crystal & space group & system & theory & remark & result \\
\hline
Na2InYI6 & R3 & on the lattice of Na2InBiI6 & WC & - & computed direct gap E_g,dir 2.674 eV \\
monoclinic RbHS (rubidium hydrosulfide) & P2₁/m & - & r2SCAN+D3(BJ)-ATM & - & computed direct gap E_g,dir 3.728 eV \\
monoclinic tin chloride SnCl₃ & C2/m & at a pressure of 2 GPa & HSE06+D3 & doubtful: the cells may differ in a second way, such as a distortion that only some of them made, so their differences needn't come from the stated change & computed direct gap E_g,dir 3.750 eV \\
orthorhombic CoAsS (cobalt sulfarsenide) & Pmn2₁ & [010]–[001] shear strain: +3.6% & r2SCAN & doubtful: the gap is so narrow that the bands may be crossed or inverted & computed direct gap E_g,dir 1.054 eV \\
cubic calcium zirconium selenide Ca₆ZrSe₈ & Fm3̄m & under biaxial strain of -0.75% in the (001) plane & GLLB-SC & - & computed direct gap E_g,dir 3.243 eV \\
CaS2 & I4/mcm & - & HSE06 & - & computed direct gap E_g,dir 3.079 eV \\
rhombohedral TlNbO₃ (thallium niobate) & R3m & - & HSE12 & - & computed direct gap E_g,dir 3.019 eV; directional harmonic mean hole mass ⟨1/m_h*⟩⁻¹ 0.504 m₀; elastic stiffness coefficient c11 183.8 GPa; elastic stiffness coefficient c12 69.13 GPa; elastic stiffness coefficient c13 36.51 GPa; elastic stiffness coefficient c33 181.0 GPa \\
orthorhombic yttrium indium telluride YInTe₂ & Amm2 & - & HSE06 & - & computed direct gap E_g,dir 0.512 eV; directional harmonic mean hole mass ⟨1/m_h*⟩⁻¹ 0.117 m₀ \\
tetragonal gold copper vanadium selenide AuCu₂VSe₄ & P4̄2m & keeping the AgCu₂VSe₄ lattice & LDA & - & computed direct gap E_g,dir 0.921 eV \\
monoclinic Ag₅Ba₂SSbSe₅ & Cm & - & HSE06 & - & computed direct gap E_g,dir 1.623 eV; directional harmonic mean hole mass ⟨1/m_h*⟩⁻¹ 0.793 m₀ \\
BaPBiO6 & P312 & - & r2SCAN0+SOC & - & computed direct gap E_g,dir 4.475 eV \\
Sn4Ge2SeTe5 & P3m1 & - & B1WC & - & computed direct gap E_g,dir 0.687 eV \\